{"compound": "SrPdGa₂Ge (strontium palladium gallium germanide)", "space_group": "Imm2", "method": "DFT (r2SCAN)", "Re ε_r at 633 nm wavelength": 5.4, "optical dielectric constant (imaginary part, 633 nm)": 22}
{"compound": "NdPd₂Si₂ (neodymium palladium silicide)", "space_group": "I4/mmm", "method": "DFT (r2SCAN)", "bandwidth of hyperbolic dispersion [eV]": 0.00, "average interband contribution to Im(ε) in the 800–2500 nm range": 27}
{"compound": "Ca₃P₂F", "space_group": "C2/c", "method": "DFT (r2SCAN)", "ΔE_f [eV per atom]": -1.99}
{"compound": "Rb₆MgF₈ (rubidium magnesium fluoride)", "space_group": "Fm3̄m", "method": "DFT (r2SCAN)", "average Bader volume of Rb [Å³]": 25.5, "average Bader volume of Mg [Å³]": 4.7, "average Bader volume of F [Å³]": 17.0}
{"compound": "YPu₂I₆ (yttrium plutonium iodide)", "space_group": "C2/m", "method": "r²SCAN+rVV10", "magnetization M [μ_B/atom]": 1.39}
{"compound": "Ta₂NbMo intermetallic", "space_group": "P4/mmm", "method": "DFT (r2SCAN)", "imaginary dielectric function ε_2 (interband only) at 0.5 eV": 31, "imaginary dielectric function ε_2 (interband only) at 0.75 eV": 22, "imaginary dielectric function ε_2 (interband only) at 1 eV": 22, "imaginary dielectric function ε_2 (interband only) at 1.25 eV": 16, "imaginary dielectric function ε_2 (interband only) at 1.5 eV": 17, "imaginary dielectric function ε_2 (interband only) at 2 eV": 17}
{"compound": "LiHgPO₄", "space_group": "P4̄2₁m", "method": "DFT (r2SCAN)", "electron effective mass m* [m_0]": 0.42}
{"compound": "Ba₆RhAg₂Au intermetallic", "space_group": "P2₁/c", "method": "DFT (r2SCAN)", "5d-projected local density of states at the Fermi level per eV per barium atom": 0.68, "4d-projected local density of states at the Fermi level per eV per rhodium atom": 0.13, "4d-projected local density of states at the Fermi level per eV per silver atom": 0.015, "5d-projected local density of states at the Fermi level per eV per gold atom": 0.024}
{"compound": "V₅NiPt₄ intermetallic", "space_group": "P4/mmm", "method": "DFT (r2SCAN)", "on-site magnetic moment m_Ni [μB]": 0.36}
{"compound": "Sr₅AgIn₄ intermetallic", "space_group": "P4/mmm", "method": "DFT (r2SCAN)", "bandwidth of hyperbolic dispersion [eV]": 0.00, "average interband contribution to Im(ε) in the 800–2500 nm range": 22}
{"compound": "ScPt₂ intermetallic", "space_group": "C2/m", "method": "DFT (r2SCAN)", "perceptual lightness L*": 77, "a* value": 1, "yellowness (b*)": 3, "chroma (C*_ab)": 3}
{"compound": "Ba₂CrH₇ (barium chromium hydride)", "space_group": "C2/c", "method": "DFT (r2SCAN)", "DOS effective mass m_d* of the conduction band [m_0]": 10, "N_C (300 K) [cm⁻³]": 8e+20, "energy offset of the next same-spin conduction band [eV]": 0.00, "m_h [m_0]": 38, "valence-band density-of-states effective mass [m_0]": 16, "effective DOS N_v (T = 300 K) [cm⁻³]": 1.5e+21}